Simulation summary

Li3AgY4Se8 in P-3m1
functional: mBEEF
atomic volume: 23.8 Å³/atom

ScHfZr2N4 in P2/m
functional: vdW-DF3-opt1
atomic volume: 11.6 Å³/atom

GaMnRh2 in P4/mmm
functional: PET-OMat-S (machine-learned potential)
atomic volume: 13.9 Å³/atom

C16H20S2 in P-1, at 1 GPa
functional: r2SCAN+D3(BJ)
atomic volume: 8.5 Å³/atom

Mg5CrNi2O8 in P4/mmm
functional: r2SCAN+rVV10
atomic volume: 9.3 Å³/atom

Mg5Pd4Pt in P4/mmm
functional: r²SCAN
atomic volume: 15.6 Å³/atom

Ag2In2GaSn3 in C222, -1% biaxial strain in the (100) plane
functional: GGA-PBEsol
atomic volume: 22.4 Å³/atom

CaFeIrGe2 in F222, I-4m2 order
functional: PET-OMat-S (machine-learned potential)
atomic volume: 17.6 Å³/atom

InSe2 in P-3m1
functional: DFT-LDA
atomic volume: 22.6 Å³/atom

Cu4Ga in I-42m
functional: BEEF-vdW
atomic volume: 14.7 Å³/atom

Fe7Co3PdNi3 in P4mm
functional: PET-OMat-S (machine-learned potential)
atomic volume: 11.7 Å³/atom

AuCuO in P21/m, -0.5% biaxial strain in the (100) plane
functional: GGA-PBEsol
atomic volume: 14.7 Å³/atom